First-principles data

r2SCAN+rVV10 run on a free-standing (001) film of 6 cation layers cut from tetragonal (P42/nmc) HfO2, indexed on a 3.6 × 3.6 × 5.2 Å cell, at +3% biaxial strain, bare, held to its symmetry (remark: the same calculation in HSE06 missed its lab check; keeps its phase only while its symmetry is held; the k-mesh can miss a band edge) finished: ionisation energy I from bulk Ev (mean of top and bottom faces) = 7.92 eV
r2SCAN+rVV10 run on a free-standing (-111) film of 2 cation layers cut from monoclinic (P21/c) ZrO2, with 4 H2O taken up on each face per 44 Å² cell (remark: the same calculation in HSE06 missed its lab check; some molecules are loosely bound and turn easily; sensitive to the arrangement of H; the k-mesh can miss a band edge) finished: ionisation energy I from bulk Ev (mean of top and bottom faces) = 5.53 eV